DFT results

r2SCAN run on ZnPd3Ca4 (Pmm2) finished: lightness in the CIE L*a*b* color space = 80, a* coordinate in CIELAB color space = -2, b* coordinate in CIELAB colour space = 9, colour coordinate C* (CIELAB) = 9
r2SCAN run on Au5Sc3 (P4/mmm) finished: lightness in the CIE L*a*b* color space = 74, a* coordinate in CIELAB color space = -4, b* coordinate in CIELAB colour space = 2, colour coordinate C* (CIELAB) = 5
r2SCAN run on ZrNiRhPt (Pmmm) finished: lightness in the CIE L*a*b* color space = 82, a* coordinate in CIELAB color space = -3, b* coordinate in CIELAB colour space = -2, colour coordinate C* (CIELAB) = 4
r2SCAN run on Ti12Zr6O (R-3m) finished: lightness in the CIE L*a*b* color space = 82, a* coordinate in CIELAB color space = 0.00, b* coordinate in CIELAB colour space = 2, colour coordinate C* (CIELAB) = 2